Formula; Space group; System; Theory; Calculated electronic band gap [eV]; expt.
2H-SnS2; -; nanosheet, 2 layers; optB88-vdW; 1.4; SnS2 (P-3m1): band gap 2.27 eV (monolayer)
Hf5CP3N; Cm; -; DFT (r2SCAN); 0.0; -
HfSSe; P21/m; sheet, 2 layers; HSE06@PBE; 1.5; -
delta-AuSn; P63/mmc; (10-10) surface, 15.3 Å film; DFT (PBE); 0.0; bulk AuSn (B8_1, P63/mmc): band gap 0 eV (a metal, no gap)
luzonite-type InGa3P4; -; -; GW (G₀W₀@PBE); 1.7; -
trigonal Zn2SeTe; P3m1; (11-20) facet, 8.3 Å film; HSEsol; 2.8; bulk ZnSe0.5Te0.5 (alloy, F-43m): band gap 2.12 eV
Rb2K3Cl5; C2/m; (010) surface, 8.0 Å film; PBE0@PBE; 6.2; -
Z phase (NbCrN); -; (100) facet, 6.0 Å film; DFT (PBEsol); 0.0; -